Simulation summary

compound	symmetry	system	method	remark	substitution energy E_sub [eV]
tetragonal PdNiGe	P4/nmm	Bi-for-Pd substitution (Bi(Pd)), 1 out of 8	HSE06	-	4.22
trigonal HfMoGe	P31m	W-for-Hf substitution (W(Hf)), 1 out of 9	r2SCAN	-	1.72
tetragonal Ti₅In₂Bi	I4/mmm	Tl-for-In substitution (Tl(In)), 1 out of 8	PBEsol	-	0.51
orthorhombic ordered Ga₀.₂₅Al₀.₇₅Sb	Amm2	Te-for-Sb substitution (Te(Sb)) (next to 4 Al), 1 out of 16	PET-MAD-S 1.6+D3(BJ) (machine-learned potential)	-	-0.32
hexagonal Mn₂Ni₃Si	P6₃/mmc	In-for-Si substitution (In(Si)), 1 out of 6	SOGGA	doubtful: it includes the strain energy of another functional's geometry	2.59
chalcopyrite AgGaS2	I-42d	Lu substituting for Ag, 1 in 10	r2SCAN	-	-0.27
Ti5Ta3N4	P4mm	Nb substituting for Ti (site 1 of 5), 1 in 20	PET-OMAD-S (machine-learned potential)	doubtful: the cell isn't fully relaxed	0.26
brownmillerite Ca₂Al₂O₅	-	S-for-O substitution (S(O)) (site 3 of 3), 1 out of 20	PBEsol	-	3.57
cubic Ni₄AgIn	F4̄3m	Co-for-Ni substitution (Co(Ni)), 1 out of 16	r2SCAN	doubtful	0.24
spinel Mg₂SiO₄	-	Pt-for-Si substitution (Pt(Si)), 1 out of 8	r2SCAN+rVV10	-	11.36
trigonal Pd₂BiTe₃	P3̄m1	Mo-for-Bi substitution (Mo(Bi)), 1 out of 6	SOGGA	-	3.14
monoclinic Cd₃HgS₃Se	Cm	Au-for-Hg substitution (Au(Hg)), 1 out of 4	MACE-MPA-0 (machine-learned potential)	-	0.83
A15 Mo₃Ge	Pm3̄n	In-for-Ge substitution (In(Ge)), 1 out of 8	PBEsol	-	1.37
orthorhombic Y₂Pt	Pnma	Ag-for-Pt substitution (Ag(Pt)), 1 out of 8	HSE06	-	2.50
rhombohedral AuAg₃In	R3m	Mg-for-In substitution (Mg(In)), 1 out of 7	r2SCAN	doubtful	-0.67
orthorhombic Pd₃In	Pmmn	Zn-for-In substitution (Zn(In)), 1 out of 8	r2SCAN	-	0.69
parkerite-type Ni₃Bi₂Se₂	-	Al-for-Ni substitution (Al(Ni)) (site 1 of 3), 1 out of 12	r2SCAN	-	0.51
tetragonal Rb₂SrCdAs₂	P4̄m2	In-for-Cd substitution (In(Cd)), 1 out of 4	r2SCAN+D3(BJ)	-	0.39
trigonal ScIn₃Al₄N₈	P3m1	Ga-for-In substitution (Ga(In)) (site 3 of 3), 1 out of 9	r2SCAN	-	-1.59
rhombohedral Ba₄Ag₂Ga	R3̄m	Pb-for-Ag substitution (Pb(Ag)), 1 out of 8	vdW-DF3-opt1	doubtful: it includes the strain energy of another functional's geometry	-0.66
SnSe5	C2/m	Si substituting for Sn, 1 in 6	r2SCAN+D3(BJ)	-	0.18
tetragonal SrTiO₃	-	Se-for-Ti substitution (Se(Ti)), 1 out of 8	r2SCAN	-	9.65
Y2TaNbO8	Cm	Mo substituting for Ta, 1 in 4	HSE06	-	4.15
cubic Rb₂CaCdF₆	Fm3̄m	Hg-for-Cd substitution (Hg(Cd)), 1 out of 4	r2SCAN+D3(BJ)-ATM	-	2.81